Simulation summary

| Compound | Space group | Case | Functional | Remark | Result |
|---|---|---|---|---|---|
| TiTaMo2 | P4/mmm | - | DFT (r2SCAN) | - | density of states within about 0.4 eV of the Fermi energy 1.179 states/eV per atom |
| ordered K0.5Na0.5C | Pnma, orthorhombic | (010) facet, 13.6 Å film | DFT (r2SCAN) | - | surface energy γ 0.48 J/m2 |
| Mg7InSn2 | I4/mmm, tetragonal | - | DFT (PBEsol) | - | bulk elastic modulus 42 GPa |
| α-Pt2Si | - | Cd-on-Si substitution, 1 in 8 | DFT (r2SCAN) | doubtful: the cell's symmetry or starting geometry may have kept it from a lower structure | density of states within about 0.4 eV of the Fermi energy 0.347 states/eV per atom |
| Sc4ZnS2 | P21/m | P substituting for S, 1 in 8 | hybrid DFT (HSE06) | doubtful: it includes the strain energy of another functional's geometry | substitution energy 0.78 eV |
| ordered WS1.5Se0.5 | P3m1, trigonal | Cl-on-Se substitution, 1 in 4 | r2SCAN+D3(BJ) | - | substitution energy 0.96 eV |
| FeAl6 | Cmcm | - | DFT (PBEsol) | - | density of states within about 0.4 eV of the Fermi energy 0.330 states/eV per atom |
| Co6PdNi | P3m1, trigonal | (11-20) facet, 5.0 Å film | r2SCAN+rVV10 | doubtful: it includes the strain energy of another functional's geometry | surface energy γ 2.53 J/m2 |
| V5Co8 | R-3m | (10-11) surface, 11.8 Å film | BEEF-vdW | doubtful | net magnetization 0.23 μB per atom |
| ScZr4N5 | I4/m | (110) surface, 15.2 Å film | r2SCAN+SOC | - | calculated band gap Eg 0.00 eV |
| Sr2Bi2O2Te3 | C2/m, monoclinic | - | EV93 | - | calculated largest gap near EF 1.157 eV; calculated energy of the lowest unoccupied state relative to the highest occupied state 1.157 eV |
| Au14ZnIn | P4/mmm, tetragonal | neutral In self-interstitial, 32-atom cell | vdW-DF-C09 | - | density of states within about 0.4 eV of the Fermi energy 0.284 states/eV per atom |
| Pt5Se8Te2 | P3m1 | - | DFT (LDA) | - | density of states within about 0.4 eV of the Fermi energy 0.343 states/eV per atom |
| CoPd3Ni4 | I4/mmm | (100) surface, 3.7 Å film | PBEsol+SOC | doubtful: it includes the strain energy of another functional's geometry | surface energy γ 2.16 J/m2 |
| ordered Hf0.5Zr0.5S0.5Se1.5 | Cm, monoclinic | free-standing 2D crystal, 1 layer | r2SCAN+D3(BJ) | - | E_vac − E_VBM 6.08 eV |
| Nb2TiC3 | C2/m, monoclinic | N-on-C substitution (site 1 of 2), 1 in 18 | optPBE-vdW | - | density of states within about 0.4 eV of the Fermi energy 0.339 states/eV per atom |
| BGO (Bi4Ge3O12) | - | Si-on-Bi substitution, 1 in 8 | DFT (r2SCAN) | - | M_tot per cell 1 μB; largest on-site spin moment 0.165 μB |
| In2S2Se | - | neutral vacant Se site in a sheet, 35-atom cell | DFT (PBEsol) | - | E_vac − EF 5.28 eV |
| Ga7P4AsSb2 | Cm, monoclinic | neutral As-on-Sb antisite defect (site 2 of 2), 28-atom cell, from the pure elements | hybrid DFT (HSE06) | doubtful: it includes the strain energy of another functional's geometry | energy of formation -0.63 eV |
| CoNi3Cu2 | P4mm | (110) surface, 7.0 Å film | GAM | - | density of states within about 0.2 eV of the Fermi energy 1.369 states/eV per atom; largest on-site spin moment 2.026 μB |
| NbV2W3Mo6 | Cmmm | (010) surface, 9.4 Å film | DFT (r2SCAN) | - | E_vac − EF 4.17 eV |
| Ti3GaN2 | P63/mmc, hexagonal | O-on-N substitution, 1 in 16 | OFR2 | doubtful: it includes the strain energy of another functional's geometry | substitution energy -1.09 eV |
| Y3Sn7 | Cmmm, orthorhombic | - | DFT (LDA) | doubtful: it includes the strain energy of another functional's geometry | ΔEf -0.59 eV/atom |
| RhPt2Ga2 | P-3m1, trigonal | (10-10) facet, 10.7 Å film | HSE12 | - | calculated band gap Eg 0.00 eV |